First-principles data

crystal; symmetry; case; method; remark; result
tetragonal SrAg2S2; I41/amd; -0.75% uniaxial strain along [100]; DFT (r2SCAN); -; "reciprocal of the direction-averaged inverse hole effective mass 0.503 m_0; E_strained − E_unstrained 0.287 meV atom⁻¹; σ (uniaxial, tension positive) -0.451 GPa"
tetragonal BaSrCu2S2F2; P4mm; -; SevenNet-0 (machine-learned potential); -; "modulus of rigidity (Hill average) 23.38 GPa; Hill-averaged Young's modulus 62.08 GPa; elastic constant C11 95.10 GPa; elastic constant C12 39.52 GPa; elastic constant C13 47.31 GPa; elastic constant C33 81.71 GPa"
monoclinic Mg2Ge2Sb3P; C2; -; DFT-PBEsol; -; electron band mass 0.07 m_0
trigonal Cs2ReF6; P-3m1; -; AM05; doubtful: it includes the strain energy of another functional's geometry; formation energy from the elements -2.60 eV/atom